B2 KCl in Pm-3m by PBEsol => average high-frequency dielectric constant 2.696, directionally averaged long-wavelength refractive index 1.642, n$_e$ − n$_o$ 0.000; vs lab value: KCl (Fm-3m): refractive index = 1.49 (at 1064 nm); KCl (rocksalt, Fm-3m): electronic permittivity = 2.17 (long-wavelength electronic)
GaAl3B2N6 in Cm by PBE => average high-frequency dielectric constant 4.989, directionally averaged long-wavelength refractive index 2.233